DFT results

FeSnF6 [P-1] | r²SCAN+U | second-order elastic constant C45: -1.2 GPa | second-order elastic constant C46: -6.6 GPa | second-order elastic constant C56: -8.5 GPa
Pr2OSe2 [P21/c] | r2SCAN meta-GGA | second-order elastic constant C46: -1.4 GPa
Hf2ZrPd4As4 [Pm] | r2SCAN meta-GGA | second-order elastic constant C11: 175 GPa | second-order elastic constant C12: 102 GPa | second-order elastic constant C13: 89.7 GPa | second-order elastic constant C22: 200 GPa | second-order elastic constant C23: 113 GPa | second-order elastic constant C33: 244 GPa
Nb4Ru5Pt [C2/m] | r2SCAN meta-GGA | second-order elastic constant C46: -19.8 GPa
α-Bi(SeO3)Cl | r2SCAN meta-GGA | second-order elastic constant C11: 22.8 GPa | second-order elastic constant C12: 11.8 GPa | second-order elastic constant C13: 20.0 GPa | second-order elastic constant C22: 67.8 GPa | second-order elastic constant C23: 17.1 GPa | second-order elastic constant C33: 49.6 GPa
BaScGe [P4/nmm] | r2SCAN meta-GGA | second-order elastic constant C11: 82.3 GPa | second-order elastic constant C12: 6.1 GPa | second-order elastic constant C13: 30.6 GPa | second-order elastic constant C33: 46.9 GPa | second-order elastic constant C44: 13.5 GPa | second-order elastic constant C66: 27.4 GPa
Mg3BiSb [P-1] | r²SCAN+rVV10 | second-order elastic constant C24: 9.4 GPa | second-order elastic constant C25: 0.4 GPa | second-order elastic constant C26: 0.9 GPa | second-order elastic constant C34: 1.6 GPa | second-order elastic constant C35: 0.2 GPa | second-order elastic constant C36: 0.2 GPa
SrSnTeSe [Pmm2] | r²SCAN+rVV10 | second-order elastic constant C11: 64.4 GPa | second-order elastic constant C12: 10.5 GPa | second-order elastic constant C13: 33.1 GPa | second-order elastic constant C22: 108 GPa | second-order elastic constant C23: 7.7 GPa | second-order elastic constant C33: 52.3 GPa
BaZrWN4 [P21/m] | r2SCAN meta-GGA | second-order elastic constant C46: -10.3 GPa
Bi3Sb2 [Cm] | r²SCAN+rVV10 | second-order elastic constant C44: 38.6 GPa | second-order elastic constant C55: 27.1 GPa | second-order elastic constant C66: 13.8 GPa | second-order elastic constant C15: -12.0 GPa | second-order elastic constant C25: 11.0 GPa | second-order elastic constant C35: -14.3 GPa
Ba3Sr2Pt [Immm] | r2SCAN meta-GGA | second-order elastic constant C11: 26.9 GPa | second-order elastic constant C12: 8.9 GPa | second-order elastic constant C13: 3.7 GPa | second-order elastic constant C22: 29.4 GPa | second-order elastic constant C23: 8.4 GPa | second-order elastic constant C33: 23.9 GPa
NdTaO4 [P2/c] | r2SCAN meta-GGA | second-order elastic constant C46: -10.7 GPa